| formula | space group | functional | remark | magnetic moment [μB/atom] | experimental value |
|---|---|---|---|---|---|
| CoGe2 | Cmce | r2SCAN meta-GGA | - | 0.0 | - |
| SnO | Pbca, #61 | r2SCAN+rVV10 | - | 0.0 | - |
| Y₁₂Ni₆Pb | Im3̄, #204 | r2SCAN meta-GGA | - | 0.1 | - |
| Fe2SiO4 | R3m | r2SCAN meta-GGA | - | 1.1 | - |
| Zr6Co7Al16 | Fm-3m | r2SCAN meta-GGA | the magnetic order is undecided | 0.3 | - |
| TlCuO | I4̄m2, #119 | r2SCAN+rVV10 | - | 0.0 | - |
| Gd₆Ni₂Sn | Immm, #71 | r2SCAN meta-GGA | - | 5.2 | - |
| HgPdV₂S₄ | C2/m, #12 | r2SCAN meta-GGA | - | 0.0 | - |
| rock-salt SnSe | Fm-3m | HSE06 hybrid DFT | - | 0.0 | - |
| TcP₃ | Pnma, #62 | r2SCAN meta-GGA | - | 0.0 | - |
| NiMn₂O₄ | Fdd2, #43 | r2SCAN+U | - | 0.0 | NiMn2O4 (phase not stated): saturation moment per atom 0.25 μB (4.2 K, cation distribution parameter y = 0.93) |
| LiCrTcO₄ | Imm2, #44 | r2SCAN+U | - | 0.0 | - |
| NaBF4 | I41/a | r2SCAN meta-GGA | - | 0.0 | - |
| AgHgSbS₃ | Cmc2₁, #36 | r2SCAN meta-GGA | - | 0.0 | - |
| thorium brannerite (ThTi₂O₆) | - | r2SCAN+rVV10 | - | 0.0 | - |
| Rh₂B | Pnma, #62 | r2SCAN meta-GGA | - | 0.0 | - |